We ran r2SCAN on an O atom (bonded to 3 Ga; 2.69 Å from the defect) at an O vacancy holding two H (charge 0; as two H on metals; the missing O was bonded to 1 In and 2 Ga; nearest metals Ga at 2.0 Å, In at 2.0 Å, Ga at 2.4 Å, Ga at 3.0 Å and Ga at 3.2 Å) in amorphous In-Ga oxide (In:Ga = 1:5) (remark: such values missed their lab check; a learned potential made the glass) and found that its quadrupole coupling C_Q of ¹⁷O is 5.54 MHz and its field-gradient asymmetry η is 0.25. When layered hexagonal AlN co-doped with 8.33 cat% Ca and 8.33 cat% Zr, held flat (ε_xx = ε_yy = -3% referred to the wurtzite phase's (0001) plane, one SQS realization, Al40Ca4Zr4N48) is calculated with r2SCAN+rVV10, the volume per cation site is 21.17 Å³, the c/a ratio is 1.625 and the mean in-plane stress (positive if tensile) is -34.1 GPa. When Al_Ga + F near the interface of amorphous HfO2 on amorphous InGaZnO4 (distance from interface 1 into the amorphous InGaZnO4: 2.9 Å) is calculated with r2SCAN (remark: one site in one model; not checked against measurements), the binding energy (positive if bound) relative to a free F atom (charge +1 before and after) is 2.70 eV, the binding energy (positive if bound) relative to a free F atom (charge 0 before and after) is 2.68 eV and the binding energy (positive if bound) relative to a free F atom (Fermi level at the VBM of amorphous InGaZnO4) is 2.70 eV. When zirconium-site arsenic (AsZr) in baddeleyite (ZrO2) (μ_tot(q = +1) = 0 μB, μ_tot(q = 0) = 1 μB) is calculated with HSE06 + one-dimensional multiphonon theory (remark: one charge is never the lowest (negative U); one vibration describes it poorly; the host also self-traps holes; depends on where the coupling is taken; such values missed their lab check badly, and real capture can be far faster), the direct multiphonon capture cross-section at 300 K (hole capture at charge 0) is 2.2e-17 cm², the direct multiphonon capture cross-section at 150 K (hole capture at charge 0) is 1.4e-17 cm², the direct multiphonon capture cross-section at 450 K (hole capture at charge 0) is 3.8e-17 cm², the direct multiphonon capture coefficient at 300 K (hole capture at charge 0) is 1.4e-10 cm³/s and the activation energy of the capture cross-section near 300 K (hole capture at charge 0) is 0.03 eV. We ran RPBE//r2SCAN+rVV10 on the reaction H(surface) + HBr(g) → Br(surface) + H2(g) on diamond(100)-(2×1), with one H on each dimer atom, after replacing 4.0 H per nm² by Br (surface area of 1.01 nm² per cell) (remark: r2SCAN+rVV10 missed its lab check on metals) and found that its mean reaction energy (from zero up to this coverage) is 0.98 eV and its mean reaction energy (from 1.0 per nm² up to this coverage) is 1.00 eV. We ran HSE06 + one-dimensional multiphonon theory on a complex of hafnium-site tin and an interstitial hydrogen atom (Sn_Hf–H_i) in monoclinic HfO2 (space group P21/c) (μ_tot(q = -2) = 1 μB, μ_tot(q = -3) = 0 μB) (remark: one charge is never the lowest (negative U); the pair isn't bound at some charges; such values missed their lab check badly, and real capture can be far faster) and found that its direct multiphonon capture cross-section at 300 K (electron capture at charge -2) is 2e-18 cm², its direct multiphonon capture cross-section at 150 K (electron capture at charge -2) is 1.4e-19 cm², its direct multiphonon capture cross-section at 450 K (electron capture at charge -2) is 6.3e-18 cm², its direct multiphonon capture coefficient at 300 K (electron capture at charge -2) is 1.8e-11 cm³/s and its activation energy of the capture cross-section near 300 K (electron capture at charge -2) is 0.08 eV. We ran HSE06-D3(BJ)//r2SCAN+rVV10 on the etch step *Ga + *NH + HF(g) + NH3(g) → *Ga-F + *NH-H + NH3(g) (HF splitting its H-F bond over Ga and NH, with NH3 as the proton's relay) on GaN(10-10) surface with one terminal Ga-F bond per top-layer Ga and one terminal N-H bond per top-layer N (simulation cell of 0.99 nm²) and found that its calculated gap of the thin slab with its surface states (before the step) is 3.86 eV, its highest occupied level of the slab (before the step, relative to vacuum) is -8.71 eV and its lowest unoccupied level of the slab (before the step, relative to vacuum) is -4.86 eV. We ran r2SCAN+rVV10 on Re single atom + V_Te(top) in free-standing 1H-MoTe2 monolayer (remark: not checked against measurements; the top is a crossing of two electronic states; from below, a trap on the path costs more to leave; assumes that the spin changes freely) and found that its barrier to pass through the sheet from where it lands (from above) is 4.56 eV and its barrier to pass through the sheet from where it lands (from below) is 0.10 eV. When indium-doped, cation-deficient ZnO, hexagonal BN-like polymorph with planarity enforced, 12.5% dopant and 6.25% compensating vacancies on cation sites (zero stress, one Zn39In6O48 special quasirandom structure (SQS)) is calculated with PBEsol (remark: not checked against measurements), the lattice constant a is 3.443 Å and the lattice constant c is 4.545 Å. When phosphorus on the gallium site (PGa) in cubic GaP (μ_tot(q = +2) = 0 μB, μ_tot(q = +1) = 1 μB) is calculated with HSE06, the mass-weighted displacement ΔQ between the charge states (+2/+1) is 2.74 amu^½ Å and the largest displacement of an atom between the charge states (+2/+1) is 0.26 Å. When a complex of aluminum-site magnesium and aluminum-site zinc (MgAl–ZnAl) in corundum (Al2O3) (charge 0, spin 1, about C1 symmetry, nucleus: Al with 6 O at 1.83 to 2.01 Å, 1.84 Å from the atom with the most spin) is calculated with DD-PBE0 on HSE06 geometries (remark: the isotropic part lacks core polarization), the isotropic ²⁷Al hyperfine coupling a is -13.3 MHz and the axial ²⁷Al hyperfine coupling b (A∥ = a + 2b) is 0.70 MHz. We ran r2SCAN on P on Si's site next to a vacancy of Si in α-quartz SiO2 (space group P3221) (net spin 1 μB at charge -2 and 0 μB at charge -3, in a metastable form at charge -2) (remark: one charge is never the lowest (negative U); an unsure charge correction; less sure for a partly filled level; such values missed their lab check) and found that its emission width at 0 K (electron capture at charge -2) is 0.57 eV and its emission width at 0 K (hole capture at charge -3) is 0.53 eV. We ran HISS on H interstitial near the amorphous ZrO2/amorphous Al2O3 interface (4.2 Å deep in the amorphous ZrO2 measured from interface #2, number of bonds: 1 to O for charge +1 e, 2 to Zr for charge -2 e) (remark: one site in one model; the same calculation in HSE06 missed its lab check) and found that its transition level above valence band of amorphous ZrO2 (+1/-1) is 4.13 eV. When a 3-atom Nb cluster on Si(111), with one H on each top Si atom (lowest form found, including any reaction with the surface) is calculated with r2SCAN+rVV10 (remark: this method missed its lab check; it reacts with the surface, and a lower structure may well be missing), the binding energy per atom against isolated adatoms (positive if bound) is 1.38 eV. When a single Cr adatom on monolayer WSe2 is calculated with rev-vdW-DF2 (remark: the same calculation in r2SCAN+rVV10 missed its lab check on metal adatoms; a closer site of lower spin may have been missed), the adsorption energy from the free atom (negative if bound) is -0.890 eV. We ran HSE06 on carbon-site indium (InC) in orthorhombic Si2CN4 (space group Aea2) (remark: a charge may not be stable; not checked against measurements) and found that its zero phonon line (electron capture at charge 0) is 4.17 eV, its relaxation energy (electron capture at charge 0) is 1.12 eV, its emission peak if radiative (electron capture at charge 0) is 3.05 eV and its emission width at 300 K (electron capture at charge 0) is 0.71 eV. We ran r2SCAN on a free-standing (112) slab, 1.22 nm thick, of tetragonal Pt2Si (space group I4/mmm) (number of atomic layers: 6, T: 300 K, transport axis: [1-10]) (remark: not checked against measurements) and found that its ballistic conductance per width is 6.42 G₀/nm, its ballistic conductance per cross-sectional area is 0.407 ×10¹⁵ S/m², its ratio to the bulk's ballistic conductance per area is 0.754 and its ratio to the bulk's conductivity (at the same constant relaxation time) is 0.471. We ran HSE06 on Cl on O's site in amorphous In-Zn oxide (In:Zn = 1:5) (remark: a learned potential made the glass; not checked against measurements; the sites that gave a value needn't be typical; some of the neutral vacancies are shallow in r2SCAN, and may ionise in a larger cell) and found that its standard deviation over sites of the Fermi level, counted upwards from the conduction band minimum, at which the ion takes two electrons and parts into a neutral O vacancy and a distant ion (charge +1) is 0.27 eV. When the reaction SiCl4* → SiCl3* + Cl* on Ni/Si-terminated NiSi(111) precovered with 1.3 iPr-amd per nm² (1.54 nm² cell, iPr-amd: N,N'-diisopropylacetamidinate) is calculated with harmonic transition-state theory on RPBE//rev-vdW-DF2 (remark: DFT didn't follow the whole path; may be too fast, as any rise to the separated fragments isn't counted; the reactant is unbound in this method, so this means little), the log10 of the forward rate constant in s⁻¹ (200 °C) is -4.5, the log10 of the forward rate constant in s⁻¹ (300 °C) is -1.6 and the log10 of the forward rate constant in s⁻¹ (400 °C) is 0.4. When the reaction RuCp2 → Ru(C5H5)* + C5H5* (dissociative adsorption) on pristine Ir(111) surface (A = 1.02 nm² per surface cell) is calculated with r2SCAN+rVV10, the zero-point correction to the adsorption energy before reaction is -0.01 eV. When t-phase Hf0.5Zr0.5O2 (P42/nmc) with 12.5% Eu (cation-site basis) and 3.12% compensating O vacancies (O-site basis) (zero stress, one Hf14Zr14Eu4O62 special quasirandom structure (SQS)) is calculated with r2SCAN (remark: the same calculation in r2SCAN+rVV10 missed its lab check; the tetragonal cell is distorted, and is tetragonal only on average; nearer to cubic than to tetragonal), the mean static permittivity (at fixed strain) is 33.4, the lowest principal static permittivity (at fixed strain) is 26.4, the middle principal static permittivity (at fixed strain) is 32.3 and the highest principal static permittivity (at fixed strain) is 41.6. When gaseous CrCp(CO)(NO)⁺ (doublet, cation of: carbonyl(cyclopentadienyl)(nitrosyl)chromium) is calculated with ωB97M-V//ωB97X-D3(BJ) (remark: a ground state's spin is unsure; spin-contaminated), the electronic energy of the sextet relative to the doublet is 0.41 eV. When gaseous Al(O)H (name: hydridooxoaluminium) is calculated with binary-encounter-Bethe (BEB) theory on G0W0 levels//ωB97X-D3(BJ) (remark: not checked against measurements), the total electron-impact ionization cross section at 100 eV is 5.49 Å², the total electron-impact ionization cross section at 200 eV is 4.31 Å², the total electron-impact ionization cross section at 500 eV is 2.52 Å² and the total electron-impact ionization cross section at 1000 eV is 1.52 Å². When bismuth at the aluminum position in YAG (yttrium aluminum garnet) (Wyckoff 16a site, 6-fold coordinated by O, mean neighbour distance 1.92 Å) is calculated with DD-RSH-CAM (remark: spin-orbit coupling matters here, and is left out; the host's gap may be too wide), the transition level above valence band (+2/0) is 3.82 eV and the transition level below conduction band (+2/0) is 4.26 eV.